DFT results

- In4As3P in P-43m, tin incorporated on the indium sublattice: r2SCAN+rVV10 with HSE06 band edges ε(+/0) − Ev 0.65 eV, Ec − ε(+/0) 0.00 eV
- Ti3O3N2 in Cm, titanium interstitial: HSE ε(4+/3+) − Ev 1.99 eV, Ec − ε(4+/3+) 0.99 eV, ε(3+/2+) − Ev 2.48 eV, Ec − ε(3+/2+) 0.49 eV
- Sc2TeO6 in P4_2/mnm, carbon incorporated on the oxygen sublattice, Wyckoff position 4f (0.29, 0.29, 0): HSE (remark: further charges may be stable) ε(4+/2+) − Ev 2.04 eV, Ec − ε(4+/2+) 2.31 eV, ε(2+/+) − Ev 2.40 eV, Ec − ε(2+/+) 1.95 eV, ε(+/2-) − Ev 2.91 eV, Ec − ε(+/2-) 1.44 eV
- monoclinic ZrO2 in P21/c, interstitial F: HSE (remark: the host may rearrange around F_i(0); F_i can rearrange into a lower defect) ε(0/-) − Ev 1.30 eV, Ec − ε(0/-) 3.91 eV
- HfZrO4 in Pc, Mg on Hf's site next to Ti on Hf's site, an ordered alloy: HSE (remark: the host may rearrange around Mg_Hf–Ti_Hf(+2); the host may rearrange around Mg_Hf–Ti_Hf(+1)) ε(2+/+) − Ev 0.47 eV, Ec − ε(2+/+) 5.11 eV
- corundum-type Nb2Mg4O9, aluminum incorporated on the magnesium sublattice, Wyckoff position 4d (1/3, 2/3, 0.31): r2SCAN with HSE06 band edges (remark: further charges may be stable) ε(+/0) − Ev 4.25 eV, Ec − ε(+/0) 1.02 eV
- Ag2GeS3 in Cmc2_1, sulfur-on-germanium antisite defect: r2SCAN with HSE06 band edges (remark: further charges may be stable) ε(0/-) − Ev 1.06 eV, Ec − ε(0/-) 0.57 eV, ε(-/2-) − Ev 1.58 eV, Ec − ε(-/2-) 0.06 eV
- GaInO3 in R-3, gallium vacancy: HSE ε(2-/3-) − Ev 2.08 eV, Ec − ε(2-/3-) 1.34 eV
- monoclinic HfO2, copper interstitial next to nitrogen incorporated on the oxygen sublattice: HSE (remark: the host may rearrange around N_O–Cu_i(+6); N_O–Cu_i(+6) may not be converged; N_O–Cu_i(+5) may not be converged) ε(6+/5+) − Ev 0.79 eV, Ec − ε(6+/5+) 4.90 eV
- Cd2K3SbO6 in C2/m, antimony-on-cadmium antisite defect: r2SCAN with HSE06 band edges (remark: further charges may be stable) ε(3+/+) − Ev 2.01 eV, Ec − ε(3+/+) 1.32 eV
- ScY2N3 in P-3m1, magnesium incorporated on the yttrium sublattice: r2SCAN with HSE06 band edges ε(0/-) − Ev 0.00 eV, Ec − ε(0/-) 0.99 eV
- C3H3InO6 in P63, Zn on In's site: r2SCAN+rVV10 with HSE06 band edges (remark: further charges may be stable) ε(0/-) − Ev 2.24 eV, Ec − ε(0/-) 4.56 eV
- CdBiS2Br in C2/m, tin incorporated on the bismuth sublattice: HSE ε(+/-) − Ev 1.14 eV, Ec − ε(+/-) 1.44 eV
- antifluorite Na2S in Fm-3m, nitrogen incorporated on the sulfur sublattice: HSE ε(2+/+) − Ev 0.76 eV, Ec − ε(2+/+) 2.77 eV, ε(+/0) − Ev 1.24 eV, Ec − ε(+/0) 2.29 eV, ε(0/-) − Ev 2.76 eV, Ec − ε(0/-) 0.76 eV
- MoCaSr2O6 in P2_1/c, nitrogen incorporated on the oxygen sublattice, Wyck. 4e, frac. coords [0.36, 0.23, 0.05]: DD-RSH-CAM (remark: further charges may be stable) ε(3+/2+) − Ev 1.98 eV, Ec − ε(3+/2+) 2.99 eV, ε(2+/-) − Ev 3.03 eV, Ec − ε(2+/-) 1.94 eV
- BiPdHo in F-43m, tin incorporated on the bismuth sublattice: r2SCAN with HSE06 band edges (remark: Its formation energy is below zero at every Fermi level, so either the crystal takes up this defect in bulk, or a competing phase that would limit it isn't listed; 4f levels left out) ε(0/-) − Ev 0.01 eV, Ec − ε(0/-) 0.13 eV